Computed values

At the AM05 level, Sc3CoCu2Al3 (P-62m) shows a formation energy of -0.46 eV per atom.
According to vdW-DF-cx, Ni2Cu7Sn3 (P3m1) (remark: doubtful: it includes the strain energy of another functional's geometry) has a formation energy of -0.04 eV per atom.
According to PET-OMat-S (machine-learned potential), Al8P5Sb3 (Amm2, No. 38) has a formation energy of -0.39 eV per atom.
According to SCAN, BaAu2SiS3Se (P1, No. 1) (remark: doubtful: it includes the strain energy of another functional's geometry) has a formation energy of -0.97 eV per atom.
According to RPA@r2SCAN, NiAs-type PdTe has a formation energy of -0.34 eV per atom. Experimentally, it has a formation enthalpy of -39 kJ/mol (298 K).
According to r2SCAN+rVV10, anti-CdI2-type Ti2O (P-3m1) has a formation energy of -2.06 eV per atom.
According to r2SCAN, EuPd5 (F-43m, No. 216) has a formation energy of -0.39 eV per atom.
According to HSE06, RbIBr6 (P-1, No. 2) (remark: doubtful: it includes the strain energy of another functional's geometry) has a formation energy of -0.59 eV per atom.
At the MACE-MPA-0 (machine-learned potential) level, HfZrPtCo (F-43m) shows a formation energy of -0.61 eV per atom.
According to r2SCAN, C14H12N2O4 (P-1) (remark: doubtful: it includes the strain energy of another functional's geometry) has a formation energy of -0.30 eV per atom.
According to HSE06, CoPd4Ni2Fe (P4mm) (remark: doubtful: it includes the strain energy of another functional's geometry) has a formation energy of -0.22 eV per atom.
At the r2SCAN level, delta-Ni2Al3 shows a formation energy of -0.64 eV per atom. Experiment gives it a formation enthalpy of -0.5858 eV/atom (δ).
According to r2SCAN, Y2TeS (R-3m, No. 166) has a formation energy of -1.94 eV per atom.
According to PBEsol, TiNi5 (P6_3/mmc, No. 194) has a formation energy of -0.20 eV per atom.
At the PBEsol level, Ni8Mg (I4/mmm, No. 139) shows a formation energy of -0.01 eV per atom.
At the TM level, Rh2Al3 (P-3m1, No. 164) shows a formation energy of -0.74 eV per atom.
At the RPA@r2SCAN level, MoRh (Cmmm) shows a formation energy of -0.11 eV per atom.
At the r2SCAN level, BaAgP (P6_3/mmc, No. 194) shows a formation energy of -0.87 eV per atom.
According to LDA, Hf2FeIn (P4/mmm, No. 123) has a formation energy of -0.31 eV per atom.
According to SCAN+rVV10, Zn4SeTe3 (Cmmm, No. 65) has a formation energy of -0.20 eV per atom.
At the LDA level, Co4Al3Si (P4/mmm) shows a formation energy of -0.68 eV per atom.
At the PET-OMAD-S (machine-learned potential) level, MgCd3SeTe3 (R3m, No. 160) shows a formation energy of -0.56 eV per atom.
According to r2SCAN, Sc5OsPd4 (P4/mmm, No. 123) has a formation energy of -0.87 eV per atom.
According to PET-OMat-S (machine-learned potential), Sc8Ru2ZnHg (I4/mmm, No. 139) has a formation energy of -0.31 eV per atom.
At the MACE-MPA-0 (machine-learned potential) level, HfMo3V2N6 (P3m1, No. 156) shows a formation energy of -0.70 eV per atom.
At the MACE-MPA-0 (machine-learned potential) level, Sc2SbAs (R-3m, No. 166) shows a formation energy of -1.14 eV per atom.
According to PBEsol, LaErCu2Si2 (P-3m1, No. 164) has a formation energy of -0.64 eV per atom.
At the revTPSS level, Sc4BSb2 (I4/mmm, No. 139) shows a formation energy of -0.81 eV per atom.
According to LDA, Ta3Re4Si (Pmmm, No. 47) (remark: doubtful: it includes the strain energy of another functional's geometry) has a formation energy of -0.32 eV per atom.
At the HSE06 level, Mg2STe (Cm, No. 8) shows a formation energy of -1.22 eV per atom.
According to PBEsol, InGa3P4 (P-4m2, No. 115) has a formation energy of -0.34 eV per atom.
At the HSE06 level, Hf5C4P (Immm, No. 71) shows a formation energy of -1.04 eV per atom.